We ran DFT (LDA) on ordered In0.5Ga1.5O3 (space group #7) (remark: doubtful: it includes the strain energy of another functional's geometry) and found that its mixing energy relative to In2O3 and Ga2O3 in the Pbcn structure is 15.54 meV atom⁻¹.
We ran SevenNet-0 (machine-learned potential) on GaInO3 (space group #33) and found that its mixing energy relative to In2O3 and Ga2O3 in the Pbcn structure is 10.96 meV atom⁻¹.